Simulation summary

CoMo3 in Immm by EAM (force field) (remark: without LO-TO splitting) => highest phonon wavenumber at q = 0 (without LO–TO splitting) 269 cm⁻¹